DFT results

2H-WS2, N substituting for S, 2H stacking, experimental cell dimensions, defect charge -1, trigonal C3v configuration by DFT (r2SCAN) -> mean separation of the defect's nitrogen atom from 3 neighbouring tungsten atoms 2.023 Å, net integrated spin magnetization 0 μ_B
2H-WSe2, N–N complex (N_Se–N_Se), 2H phase, experimental lattice parameters, 0 charge state, Cs symmetry by RPBE -> mean N–W bond length over 3 bonds for the other of the two N atoms in the defect 2.022 Å, mean separation of one of the defect's two nitrogen atoms from 3 neighbouring tungsten atoms 2.022 Å